When O5SeSn (space group C2/c, monoclinic) (at 3 GPa) is calculated with r²SCAN, the median optical transition energy is 9.569 eV.
When indium aluminum sulfide (InAl3S4) (space group P63mc, hexagonal) is calculated with rev-vdW-DF2, the median optical transition energy is 5.330 eV and the hole effective mass mh* harmonically averaged over directions is 0.594 m_0.
When aluminum indium nitride (Al3InN4) (space group Pm-3m, cubic) is calculated with SCAN, the median optical transition energy is 8.761 eV.
We ran HSEsol on silver aluminum gallium sulfide (Ag3AlGa2S6) (space group P31m, trigonal) (P31m order with 33% unlike pairs) and found that its median optical transition energy is 5.946 eV.
When calcium tin sulfide (CaSn2S3) (space group P-3m1, trigonal) (at 3 GPa) is calculated with r²SCAN, the median optical transition energy is 3.614 eV.
When zinc metatitanate (ZnTiO3) (space group Pnma, orthorhombic) is calculated with GW (G₀W₀@HSE06), the median optical transition energy is 7.677 eV.
When Cu2InAlSe4 (space group C2) is calculated with GGA-PBEsol, the median optical transition energy is 3.705 eV and the energy relative to the I-42m ordering is -0.861 meV/atom.
We ran r²SCAN on yttrium zinc tin oxide (Y2ZnSnO6) (space group C2/m, monoclinic) (at 5 GPa) and found that its median optical transition energy is 9.182 eV.
When Be3Pb3S2Se4 (space group Cm, monoclinic) (-0.75% uniaxial strain along [010]) is calculated with GGA-PBEsol, the median optical transition energy is 4.098 eV, the strain energy per atom is 0.285 meV/atom and the longitudinal stress in uniaxial tension (+) or compression (−) is -0.479 GPa.
We ran r²SCAN on chalcopyrite-type CuN2P (+1.2% biaxial strain in the (001) plane) and found that its median optical transition energy is 8.389 eV, its strain energy per atom is 2.142 meV/atom and its mean in-plane stress σ∥ (positive = tensile) is 3.273 GPa.
We ran GGA-PBEsol on potassium ruthenium hydride (K2RuH6) (space group P-3m1, trigonal) and found that its median optical transition energy is 5.290 eV.
When magnesium fluorotitanate (MgTiF6) (space group P-31c, trigonal) is calculated with r²SCAN, the median optical transition energy is 9.616 eV.
We ran r2SCAN+D3(BJ) on ruthenium(VIII) oxide (RuO4) (space group C2/c, monoclinic) (at 1.5 GPa) and found that its median optical transition energy is 4.570 eV.
We ran HSE06+BSE on strontium tungsten selenide (SrW2Se6) (space group C2/m, monoclinic) and found that its median optical transition energy is 2.798 eV.
When rubidium magnesium bismuth chloride (RbMgBiCl6) (space group P312, trigonal) (at 3 GPa) is calculated with N12, the median optical transition energy is 8.608 eV.
We ran r²SCAN on N8Si3Sn3 (space group Pm, monoclinic) and found that its median optical transition energy is 8.342 eV.
When magnesium orthostannate (Mg2SnO4) (space group C2/m, monoclinic) is calculated with HSE06+BSE, the median optical transition energy is 8.743 eV.
When silicon dioxide (SiO2) (space group P6322, hexagonal) (-2.4% uniaxial strain along [11-20], other dimensions held) is calculated with GGA-PBEsol, the median optical transition energy is 12.82 eV.
When potassium iron fluoride (KFeF6) (space group R-3, rhombohedral) (on the lattice of KOsF6) is calculated with HSE (remark: doubtful: the result may have an error that comes from the set-up or the analysis), the median optical transition energy is 7.168 eV.
When potassium niobium oxide (KNbO3) (space group Pm-3m, cubic) (+1% uniaxial strain along [001]) is calculated with rMGGAC, the median optical transition energy is 5.647 eV.
When Bi2FInO4 (space group C2/m, monoclinic) (+1.6% biaxial strain in the (001) plane) is calculated with r²SCAN, the median optical transition energy is 6.703 eV, the strain energy per atom is 3.528 meV/atom and the mean in-plane stress σ∥ (positive = tensile) is 2.775 GPa.
We ran SCAN on Mg2Ga2O5 (space group P63/mmc) (on the lattice of Mg2In2O5) and found that its median optical transition energy is 7.479 eV.
When cadmium lead mercury selenide (CdPbHg6Se8) (space group Pm, monoclinic) is calculated with GAM, the median optical transition energy is 3.143 eV.
When scandium gallium indium nitride (ScGa2InN4) (space group Pmm2, orthorhombic) is calculated with MVS, the median optical transition energy is 6.798 eV.